LAK on r²SCAN geometries gives an O atom (bonded to 1 In and 3 Zn; 3.89 Å from the defect) at interstitial H (charge -1; as a hydroxyl; nearest metals Zn at 2.5 Å, Zn at 2.6 Å, Zn at 2.6 Å, Zn at 2.7 Å and In at 2.7 Å) in amorphous In-Zn oxide (In:Zn = 1:5) (remark: such values missed their lab check; a learned potential made the glass; it may ionize in a larger cell; metals trap two of the electrons, and in HSE06 such forms are almost never as stable as charge +1; includes a lasting rearrangement of the glass) a ¹⁷O NMR quadrupolar coupling parameter C_Q of -2.50 MHz. DD-RSH-CAM + a hydrogenic model with r²SCAN's band mass predicts that the Br_O defect in tetragonal tin monoxide (remark: an unsure finite-size correction; the host's gap may be too wide; this method missed its lab check) has a donor level (+1/0) above Ev of 0.55 eV. HISS predicts that C on Si's site with added F near the interface of nitrided SiO2 on the polar faces of 4H-SiC (interface 1 of nitrided SiO2 on Si-face 4H-SiC (0001), 5.8 Å into the 4H-SiC) (remark: one site in one model; not checked against measurements) has a binding energy of F relative to a free F atom (positive if bound), charge state +1 before and after binding of 1.45 eV, a binding energy of F relative to a free F atom (positive if bound), charge state 0 before and after binding of -0.60 eV, a binding energy of F relative to a free F atom (positive if bound), charge state -1 before and after binding of 1.15 eV, a binding energy of F relative to the gas-phase atom (Fermi energy at the valence-band maximum of 4H-SiC, positive if favourable) of 1.45 eV, an energy released on binding a free F atom with the Fermi level in the middle of the 4H-SiC band gap of -0.15 eV and an E_bind(F) (isolated-atom reference, exothermic positive, EF = E_CBM of 4H-SiC) of 1.05 eV. ωB97M(2) with measured sublimation enthalpies and rev-vdW-DF2's formation energy of the solid predicts that the reaction 6 AlH3(N(CH3)3)(g) + RuO4(g) → RuAl6(s) + 6 N(CH3)3(g) + 5 H2(g) + 4 H2O(g) (remark: the same calculation in ωB97M-V missed its lab check) has a ΔH_rxn(298 K) of -8.48 eV.